Simulation summary

Task: estimate the MS2 result for ordered NbPtS₀.₅Se₃.₅ in Pm, monoclinic (remark: doubtful: it includes the strain energy of another functional's geometry).
Answer: enthalpy of formation -0.53 eV/atom

Q: What does DFT-r2SCAN give for Ni₂TlS₂ (101) in I4/mmm, tetragonal (7.1 Å thick film) (remark: doubtful: it includes the strain energy of another functional's geometry)?
A: The surface energy σ is 0.42 J/m2.

Q: What does DFT-PBEsol give for Cu₄BiAs₃S₄ in Pm, monoclinic?
A: The average distance between As and its 2 nearest neighbours is 2.348 angstrom.

Task: estimate the DFT (LDA) result for a two-dimensional (2D) nanosheet of MoSeS in P3̄m1, trigonal (1L).
Answer: computed minimum direct energy gap 1.676 eV

Q: What does RPBE give for ordered NbAs₀.₅P₀.₅ (010) in Imm2, orthorhombic (3.4 Å thick film)?
A: The valence band maximum below the vacuum level is 4.76 eV.

Task: estimate the DFT-r2SCAN result for Hf2NbZr3C3N3 in P31m (remark: doubtful: it includes the strain energy of another functional's geometry).
Answer: mixing enthalpy with respect to P3m1 HfZrCN and P3m1 NbZrCN 3.465 meV per atom

Q: What does DFT-PBEsol give for Ca substituting for Y in YHfC4 in Pmmm (16.7% Ca)?
A: The density of states N(E) averaged over approximately E_F ± 0.4 eV is 0.215 states/eV per atom.

Q: What does DFT (LDA) give for a two-dimensional (2D) nanosheet of ordered Hf₀.₅Zr₀.₅SSe in C2/m, monoclinic (1L)?
A: The CBM depth below vacuum is 5.54 eV.

Task: estimate the PET-OMat-S (machine-learned potential) result for Mn2CoNiP2 in P21/m.
Answer: bulk modulus B_0 175 GPa

Q: What does DFT (LDA) give for TiTa3C3 in R3m?
A: The density of states N(E) averaged over approximately E_F ± 0.2 eV is 0.491 states/eV per atom.

Task: estimate the DFT-r2SCAN result for TiNbGeSi₃ (100) in C2, monoclinic (6.3 Å thick film).
Answer: density of states N(E) averaged over approximately E_F ± 0.2 eV 0.525 states/eV per atom

Task: estimate the PBE0@PBE result for monoclinic Ga₂S₃ (010) (9.5 Å thick film).
Answer: valence band maximum below the vacuum level 7.20 eV

In the lab, Bi (R-3m) shows a = 4.55, c = 11.86 Å (trigonal) and a density of 9.8 g/cm³ (native bismuth).
Q: What does DFT-PBE give for rhombohedral Bi in R-3m?
A: The lattice constant a is 4.582 angstrom, the c-axis length is 12.16 angstrom, the crystallographic density D_x is 9.412 g cm⁻³, the average nearest-neighbour interatomic distance is 3.107 angstrom and the min. internuclear distance is 3.107 angstrom.

Task: estimate the PBE+D3(BJ) result for a two-dimensional (2D) nanosheet of HfTaSe₄ in P2/m, monoclinic (1L).
Answer: density of states N(E) averaged over approximately E_F ± 0.2 eV 0.364 states/eV per atom

Task: estimate the DFT-r2SCAN result for ordered Ge₀.₅SiSn₀.₅C (112̄0) in P3m1, trigonal (7.0 Å thick film).
Answer: average nearest-neighbour interatomic distance 1.970 angstrom, vertical distance between the film's topmost and bottommost nuclei 6.560 angstrom and min. internuclear distance 1.759 angstrom

Q: What does RPBE give for a Bi dopant on a Ge site (site 2 of 2) in ordered Ge₀.₇₅Si₀.₂₅O₂ in C2, monoclinic (x_Bi = 16.7%)?
A: The net spin magnetisation per cell is 1 Bohr magnetons and the maximum local spin moment is 0.255 Bohr magnetons.